{"compound": "Hf1 P1 V1", "space_group": "#189", "method": "HSE06", "remark": "doubtful: it includes the strain energy of another functional's geometry", "formation enthalpy [eV/atom]": -1.2}
{"compound": "Pb4 S1 Sn1 Te4", "space_group": "#166", "method": "AM05", "remark": "doubtful: it includes the strain energy of another functional's geometry", "formation enthalpy [eV/atom]": -0.4}
{"compound": "Cd2 Pd3", "space_group": "#139", "method": "SCAN+rVV10", "formation enthalpy [eV/atom]": -0.4}
{"compound": "Au2 In2 Sb1 Sn1", "space_group": "#160", "method": "BEEF-vdW", "remark": "doubtful: it includes the strain energy of another functional's geometry", "formation enthalpy [eV/atom]": -0.1}
{"compound": "Cd1 Mg4 O6 Zn1", "space_group": "#164", "method": "HSE06", "formation enthalpy [eV/atom]": -2.3}
{"compound": "TaNbCN", "space_group": "P-6m2", "method": "PBEsol", "formation enthalpy [eV/atom]": -0.8}
{"compound": "Ba1 Cl6 K1 Rb1 Sr1", "space_group": "#146", "method": "r2SCAN", "formation enthalpy [eV/atom]": -2.6}
{"compound": "Bi1 Li2 S4 Sb1", "space_group": "#10", "method": "PBEsol", "formation enthalpy [eV/atom]": -0.7}
{"compound": "Hf1 Mo1 P1", "space_group": "#189", "method": "revTPSS", "formation enthalpy [eV/atom]": -1.1}
{"compound": "Al3 Co1 Fe5 Si3", "space_group": "#44", "method": "TM", "remark": "doubtful: it includes the strain energy of another functional's geometry", "formation enthalpy [eV/atom]": -0.6}
{"compound": "Cs4KCuO2Se", "space_group": "P4/mmm", "method": "LDA", "remark": "doubtful: it includes the strain energy of another functional's geometry", "formation enthalpy [eV/atom]": -1.2}
{"compound": "Nb1 Pb1 Rh1", "space_group": "#216", "method": "PBEsol", "formation enthalpy [eV/atom]": -0.2}
{"compound": "As1 Ga2 N1", "space_group": "#8", "method": "r2SCAN+rVV10", "formation enthalpy [eV/atom]": -0.4}
{"compound": "YRh2Zn3", "space_group": "P6/mmm", "method": "PBEsol", "formation enthalpy [eV/atom]": -0.5}
{"compound": "Ba2 O3 Sr2", "space_group": "#35", "method": "MACE-MPA-0+D3(BJ) (machine-learned potential)", "formation enthalpy [eV/atom]": -2.3}
{"compound": "Mg3 Nb1 O8 Sb1", "space_group": "#160", "method": "r2SCAN+D3(BJ)", "formation enthalpy [eV/atom]": -2.5}
{"compound": "Zr2RuZn", "space_group": "P4/mmm", "method": "HSE06", "formation enthalpy [eV/atom]": -0.6}
{"compound": "Fr1 Li1 Se1 Te1 Zn1", "space_group": "#20", "method": "PBEsol", "formation enthalpy [eV/atom]": -0.9}
{"compound": "As1 La1 O1 Pt1", "space_group": "#129", "method": "r2SCAN+rVV10", "formation enthalpy [eV/atom]": -2.1}
{"compound": "Cd2 Pb4 Se1 Te5", "space_group": "#156", "method": "PBEsol", "formation enthalpy [eV/atom]": -0.4}
{"compound": "In1 O1 Sc1 Y2", "space_group": "#123", "method": "PBEsol", "formation enthalpy [eV/atom]": -1.5}
{"compound": "Ba1 Ga1 Si1 Sr1 Zn2", "space_group": "#156", "method": "vdW-DF2", "formation enthalpy [eV/atom]": -0.4}
{"compound": "C1 Nb1 Ti1", "space_group": "#109", "method": "SevenNet-l3i5 (machine-learned potential)", "formation enthalpy [eV/atom]": -0.6}
{"compound": "La1 Sc1 Se3", "space_group": "#62", "method": "PBEsol", "formation enthalpy [eV/atom]": -1.9}